Simulation summary

* InCo3BiS2 in R-3m, +3% biaxial strain in the (0001) plane, other dimensions held: MACE-MPA-0 (machine-learned potential) E_strain 15.39 meV atom⁻¹, average of the two in-plane principal stresses (tension taken as positive) 4.610 GPa
* LiFePO4 in Fdd2: PBEsol mass density 3.663 g/cm³, ⟨d_NN⟩ 1.690 Å, cell length a 5.616 Å, unit-cell parameter b 11.11 Å, c-axis lattice parameter 9.170 Å, shortest interatomic distance involving Fe 2.004 Å; vs measured: LiFePO4 (triphylite, Pnma): density 3.6 g/cm³
* alpha-quartz BeF2 in P3121: PBE average ε_∞ 1.822, isotropically averaged refractive index n(λ → ∞) 1.350, birefringence (n_e − n_o) 0.003; vs measured: BeF2 (amorphous): refractive index 1.275 (visible light, printed wavelength doubtful)
* VTaO4 in I41md: PBEsol DOS near E_F (about ±0.4 eV) 0.353 states/eV per atom, spin polarisation of the electronic states near the Fermi level 92.46 %, max. atomic spin moment m_s 1.734 μ_B